Computed values

KLiAl₂Sb₂ (space group P6̄m2, no. 187); r2SCAN+rVV10; E_f: -0.40 eV per atom